| Formula | Symmetry | Case | Method | IP [eV] |
|---|---|---|---|---|
| (010)-oriented Na3La2(BO3)3 surface | Amm2 | outermost layer LaB, subsurface O, from the bulk band edges | r2SCAN meta-GGA | 4.07 |